DFT results

At the r2SCAN+rVV10 level, one Li atom on free-standing monolayer 1T-TiS2 with one S vacancy in the upper face (remark: not checked against measurements) shows a top-to-bottom penetration barrier (E$_{b}$) from the as-landed adsorbed state of 2.21 eV and a permeation barrier through the sheet from the lower side, relative to the adsorption site where the atom lands of 2.17 eV.

According to r2SCAN+rVV10, Ag adatom (single atom) on defect-free freestanding graphene (remark: not checked against measurements) has a through-plane migration barrier across the sheet from the landing site of 11.24 eV.

According to HSE06+rVV10 on r2SCAN+rVV10 geometries, single Co adatom on a free-standing pristine InSe monolayer (remark: not checked against measurements; a trap on the path costs more to leave) has a through-plane migration barrier across the sheet from the landing site of 0.54 eV.

According to rev-vdW-DF2 on r2SCAN+rVV10 geometries, one Ti atom on free-standing monolayer 1H-MoS2 with two neighbouring S vacancies in the upper face (remark: not checked against measurements; from below, a trap on the path costs more to leave) has a top-to-bottom penetration barrier (E$_{b}$) from the as-landed adsorbed state of 3.06 eV and a permeation barrier through the sheet from the lower side, relative to the adsorption site where the atom lands of 0.93 eV.

At the RPBE on r2SCAN+rVV10 geometries level, one Y atom on a freestanding ML h-BN membrane with a single B-site vacancy (V_B) (remark: not checked against measurements; leaving the opening costs more) shows a through-plane migration barrier across the sheet from the landing site of 3.25 eV.

According to rev-vdW-DF2 on r2SCAN+rVV10 geometries, one nickel atom on an unsupported 1H-WS$_{2}$ monolayer with a pair of sulfur vacancies stacked directly above one another in the two faces (remark: not checked against measurements) has a through-plane migration barrier across the sheet from the landing site of 2.72 eV.

According to rev-vdW-DF2 on r2SCAN+rVV10 geometries, an isolated Al atom on suspended defect-free single-layer 2H-WSe$_{2}$, strained 4% biaxially in tension (remark: not checked against measurements) has a through-plane migration barrier across the sheet from the landing site of 1.70 eV and an activation energy for penetration of the sheet from its lowest-energy site of 1.40 eV.

At the RPBE on r2SCAN+rVV10 geometries level, one Pt atom on free-standing graphene with a single C vacancy (remark: not checked against measurements; leaving the opening costs more) shows a through-plane migration barrier across the sheet from the landing site of 3.35 eV.

According to HSE06+rVV10 on r2SCAN+rVV10 geometries, one Sn atom on suspended single-layer 1H-WSe$_{2}$ containing one W vacancy (remark: not checked against measurements; a trap on the path costs more to leave; from below, a trap on the path costs more to leave; assumes that the spin changes freely; leaving the opening costs more) has a top-to-bottom penetration barrier (E$_{b}$) from the as-landed adsorbed state of 0.65 eV and a permeation barrier through the sheet from the lower side, relative to the adsorption site where the atom lands of 0.64 eV.

According to r2SCAN+rVV10, single Cs atom on unsupported graphene with one V_C point defect (remark: not checked against measurements) has a through-plane migration barrier across the sheet from the landing site of 10.75 eV.

At the HSE06+rVV10 on r2SCAN+rVV10 geometries level, one Ti atom on free-standing monolayer h-BN with a 21.8° tilt boundary of pentagons and heptagons, with B-B bonds (remark: not checked against measurements; assumes that the spin changes freely) shows a top-to-bottom penetration barrier (E$_{b}$) from the as-landed adsorbed state of 2.45 eV and a permeation barrier through the sheet from the lower side, relative to the adsorption site where the atom lands of 2.56 eV.

According to RPBE on rev-vdW-DF2 geometries, Zn single atom on pristine 1H-phase NbS$_{2}$ monolayer, free-standing (remark: not checked against measurements) has a through-plane migration barrier across the sheet from the landing site of 3.27 eV.

At the r2SCAN+rVV10 level, single Ca adatom on a free-standing pristine 1T-HfS$_{2}$ monolayer (remark: not checked against measurements; may not be converged; assumes that the spin changes freely) shows a through-plane migration barrier across the sheet from the landing site of 5.37 eV.

According to r2SCAN+rVV10, one Ti atom on free-standing graphene with a divacancy whose 4 rim atoms are replaced by N (remark: not checked against measurements; leaving the opening costs more) has a through-plane migration barrier across the sheet from the landing site of 0.35 eV.

At the r2SCAN+rVV10 level, single Sb atom on suspended 1H-MoS$_{2}$ monolayer with a 21.8° 5-7 tilt grain boundary having Mo-Mo bonds (remark: not checked against measurements; the saddle is unconfirmed) shows a through-plane migration barrier across the sheet from the landing site of 2.36 eV.

At the HSE06+rVV10 on r2SCAN+rVV10 geometries level, one Cr atom on free-standing monolayer 1T-ZrS2 with two S vacancies, one in each face and as close as they can be (remark: not checked against measurements; the empty opening is metastable) shows a through-plane migration barrier across the sheet from the landing site of 1.39 eV.

At the r2SCAN+rVV10 level, single Na adatom on suspended monolayer 1H (trigonal prismatic) MoS$_{2}$ with one Mo site occupied by Nb (remark: not checked against measurements) shows a through-plane migration barrier across the sheet from the landing site of 9.28 eV.

At the rev-vdW-DF2 on r2SCAN+rVV10 geometries level, one Au atom on free-standing graphene with a six-atom hole (one ring) whose 6 rim atoms each carry one H (remark: not checked against measurements) shows a through-plane migration barrier across the sheet from the landing site of 1.54 eV.

According to RPBE on r2SCAN+rVV10 geometries, an isolated Al atom on suspended defect-free single-layer 2H-MoS$_{2}$, strained 2% biaxially in tension (remark: not checked against measurements) has a through-plane migration barrier across the sheet from the landing site of 3.06 eV.

According to r2SCAN+rVV10, one W atom on free-standing pristine monolayer 1H-MoS2, at 6% biaxial tension (remark: not checked against measurements; assumes that the spin changes freely) has a through-plane migration barrier across the sheet from the landing site of 2.49 eV.

According to rev-vdW-DF2 on r2SCAN+rVV10 geometries, one Sb atom on a freestanding ML h-BN membrane with a single B-site vacancy (V_B) (remark: not checked against measurements; the top is a crossing of two electronic states; leaving the opening costs more) has a through-plane migration barrier across the sheet from the landing site of 6.22 eV.

According to RPBE on r2SCAN+rVV10 geometries, an isolated Ir atom on suspended defect-free single-layer 2H-WSe$_{2}$, strained 6% biaxially in tension (remark: not checked against measurements; a trap on the path costs more to leave) has a through-plane migration barrier across the sheet from the landing site of 0.81 eV.

According to rev-vdW-DF2 on r2SCAN+rVV10 geometries, single K adatom on a free-standing pristine InSe monolayer (remark: not checked against measurements) has a through-plane migration barrier across the sheet from the landing site of 2.73 eV.

According to r2SCAN+rVV10, single Al adatom on a free-standing pristine InSe monolayer (remark: not checked against measurements) has a through-plane migration barrier across the sheet from the landing site of 0.69 eV.

According to HSE06+rVV10 on r2SCAN+rVV10 geometries, one platinum atom on an unsupported 1H-WSe$_{2}$ monolayer with a pair of selenium vacancies stacked directly above one another in the two faces (remark: not checked against measurements; the saddle is unconfirmed; assumes that the spin changes freely; leaving the opening costs more) has a through-plane migration barrier across the sheet from the landing site of 2.12 eV.

At the RPBE on r2SCAN+rVV10 geometries level, one Pd atom on free-standing monolayer 1H-MoS2 with two S vacancies, one in each face and as close as they can be (remark: not checked against measurements) shows a through-plane migration barrier across the sheet from the landing site of 4.16 eV.

According to RPBE on r2SCAN+rVV10 geometries, one silver atom on an unsupported 1H-MoSe$_{2}$ monolayer with a pair of selenium vacancies stacked directly above one another in the two faces (remark: not checked against measurements) has a through-plane migration barrier across the sheet from the landing site of 3.05 eV.

According to RPBE on r2SCAN+rVV10 geometries, one cadmium atom on an unsupported 1H-WSe$_{2}$ monolayer with a pair of selenium vacancies stacked directly above one another in the two faces (remark: not checked against measurements) has a through-plane migration barrier across the sheet from the landing site of 3.78 eV.

At the RPBE on r2SCAN+rVV10 geometries level, one Pd atom on free-standing monolayer 1H-MoSe2 with one Mo vacancy (remark: not checked against measurements; leaving the opening costs more) shows a through-plane migration barrier across the sheet from the landing site of 0.06 eV.

At the r2SCAN+rVV10 on rev-vdW-DF2 geometries level, single Nb atom on suspended single-layer 1H-TaS$_{2}$ with one V_S in the top face (remark: not checked against measurements; from below, a trap on the path costs more to leave; noisy, as this method makes the sheet falsely magnetic) shows a top-to-bottom penetration barrier (E$_{b}$) from the as-landed adsorbed state of 2.21 eV and a permeation barrier through the sheet from the lower side, relative to the adsorption site where the atom lands of 2.21 eV.

According to RPBE on r2SCAN+rVV10 geometries, one Nb atom on free-standing monolayer 1H-MoSe2 with two Se vacancies, one in each face and as close as they can be (remark: not checked against measurements; leaving the opening costs more) has a through-plane migration barrier across the sheet from the landing site of 2.33 eV.

According to rev-vdW-DF2 on r2SCAN+rVV10 geometries, single-atom Sb on a free-standing graphene monolayer with a 4-atom vacancy (central C + 3 first neighbours) (remark: not checked against measurements; leaving the opening costs more) has a through-plane migration barrier across the sheet from the landing site of 2.05 eV.